hexagonal SrIrAs [P63/mmc, no. 194] was studied in GAM, where its V/N equals 24 Å3/atom.
Within r2SCAN+D3(BJ), MgMoN2 [P63/mmc] (remark: without LO-TO splitting) is found to have a highest-frequency Γ mode without LO–TO splitting of 804 cm^-1.
D019 WCo3 [P63/mmc] was studied in WC, where its density of states within about 0.2 eV of the Fermi energy equals 0.735 states/eV per atom, its DOS spin polarization near EF equals -4.36 % and its maximum atom-resolved spin moment equals 0.353 Bohr magnetons.
orthorhombic Au2TeS [Cmc21, no. 36] was studied in vdW-DF3-opt1, where its density of states within about 0.4 eV of the Fermi energy equals 0.228 states/eV per atom.